First-principles data

1. trigonal Al2 As3 In4 N3 [No. 156], at 3 GPa: r2SCAN mean atomic volume 19.0 Å³ per atom
2. CdGa3 [Cmmm], -2% uniaxial strain along [010]: BEEF-vdW mean atomic volume 20.9 Å³ per atom